First-principles data

WS2 (tungsten disulphide), freestanding sheet by MS2 => theoretical bandgap energy 0.00 eV
ZrSi3C2Ge2 in Cm by MACE-MPA-0 (machine-learned potential) => frequency of the lowest Γ-point optical mode (negative values denote imaginary frequencies) 72.03 cm⁻¹
ZrCo6Ge3Si3 in P-6m2 by DFT-PBEsol => lattice parameter a 4.918 Å, c-axis lattice parameter 7.613 Å, density 7.779 g/cc, mean NN distance 2.379 Å
RuW7 in Im-3m, no. 229, uniaxially strained by +1.6% along [111] by DFT-PBE => D(E) averaged from about 0.2 eV below to about 0.2 eV above EF 0.722 states/eV per atom, E(ε) − E(0) 4.450 meV per atom, stress along the uniaxial loading direction (positive for tension) 5.484 GPa
ordered Li3Cd0.5Zn0.5 in R-3m, no. 166 by DFT-PBEsol => D(E) averaged from about 0.2 eV below to about 0.2 eV above EF 0.449 states/eV per atom, second-order elastic constant C11 53.82 GPa, second-order elastic constant C12 22.79 GPa, second-order elastic constant C13 14.77 GPa, second-order elastic constant C33 65.29 GPa, second-order elastic constant C44 6.06 GPa
LaLu2O6Y in P-3m1, no. 164 by MACE-MPA-0 (machine-learned potential) => incompressibility 139 GPa
PbSi in I-4m2, no. 119 by SevenNet-l3i5 (machine-learned potential) (remark: doubtful: the cell is unstable against strain in DFT) => second-order elastic constant C44 4.51 GPa, Poisson's ratio (Voigt–Reuss–Hill average) 0.402, longitudinal sound speed in the polycrystalline material 2.920 km s⁻¹, transverse acoustic velocity vT in polycrystalline form 1.182 km s⁻¹, ΘD (elastic) 135.3 K
MoRu2Al in Fm-3m, at 9 GPa by DFT-PBE (remark: without LO-TO splitting) => highest optical phonon frequency at Γ 331 cm⁻¹
LaMnZn2 in P4/mmm, -1.5% biaxial strain in the (001) plane by DFT-PBEsol => lattice parameter a 3.160 Å, c-axis lattice parameter 7.251 Å, density 7.447 g/cc, mean NN distance 2.742 Å, shortest center-to-vertex distance in the Zn coordination polyhedron 2.603 Å, largest Zn–ligand distance in the first coordination shell 2.672 Å
ordered Mo0.25W0.75 in Fm-3m, no. 225 by DFT-r2SCAN => theoretical bandgap energy 0.00 eV
B2SiV5 in I4/mcm, no. 140 by DFT-r2SCAN => D(E) averaged from about 0.4 eV below to about 0.4 eV above EF 0.399 states/eV per atom
PtNiSi2 in Pmn21, +1.6% biaxial strain in the (100) plane, other dimensions held by DFT-r2SCAN => D(E) averaged from about 0.2 eV below to about 0.2 eV above EF 0.294 states/eV per atom
ordered Si0.5Ge0.5 in R3m, no. 160 by DFT-HSE06 => theoretical direct band gap 1.554 eV
In3GaSe4 in P3m1, -0.5% uniaxial strain along [0001] by PBE0@PBE => theoretical direct band gap 1.588 eV
NbP (niobium phosphide) in I41md, no. 109, under biaxial strain of +2% in the (001) plane by DFT-PBEsol => lattice parameter a 3.385 Å, c-axis lattice parameter 11.09 Å, density 6.474 g/cc, mean NN distance 2.529 Å, shortest center-to-vertex distance in the Nb coordination polyhedron 2.529 Å, largest Nb–ligand distance in the first coordination shell 2.555 Å [observed: unstrained NbP (tetragonal, I41md): density 6.5 g/cm³ (298 K); unstrained NbP (β, I41md): a = 3.34, c = 11.408 Å]
BiTeCl (bismuth telluride chloride), freestanding sheet, uniaxial strain of -1.6% parallel to the shortest primitive vector by DFT-PBEsol (remark: doubtful) => E_vac − E_VBM 5.76 eV
wurtzite magnesia in P63mc, no. 186, applied [1-100]–[11-20] shear of +3.38% by rigid-ion Morse (force field) => E(ε) − E(0) 1.184 meV per atom, shear stress τ 0.932 GPa
GeMn3 in P63/mmc, no. 194 by LDA (VWN) => total magnetic moment per atom 1.08 μB per atom [observed: GeMn3 (D0_22, I4/mmm): saturation moment per atom 0.23 μB (298 K, composition Mn3.4Ge)]
Bi2GeSnTe5 in R3m, no. 160, under biaxial strain of -0.5% in the (0001) plane by DFT-HSE06 (remark: doubtful: the gap is so narrow that the bands may be crossed or inverted) => theoretical bandgap energy 0.08 eV
Sr2LaNbO6 in Pmm2 by DFT-PBEsol => lattice parameter a 3.993 Å, b lattice parameter 7.832 Å, c-axis lattice parameter 5.472 Å, density 4.882 g/cc, mean NN distance 2.089 Å, shortest center-to-vertex distance in the O coordination polyhedron 1.835 Å
Al2HfPd2Zr in P-62m, no. 189 by DFT-PBE (remark: doubtful: it includes the strain energy of another functional's geometry) => formation energy -0.75 eV per atom
N3PTi in Amm2, no. 38 by DFT-PBEsol => lattice parameter a 2.813 Å, b lattice parameter 5.317 Å, c-axis lattice parameter 8.502 Å, density 3.156 g/cc, mean NN distance 1.699 Å
CdSSe3Zn3 in R3m, no. 160 by DFT (LDA) (remark: doubtful) => orientationally averaged electronic relative permittivity εr,∞ 7.358, zero-frequency electronic refractive index (directional average) 2.712
FeMnPdPt in Pmmm, no. 47 by r²SCAN+rVV10 (remark: doubtful: it includes the strain energy of another functional's geometry) => formation energy -0.37 eV per atom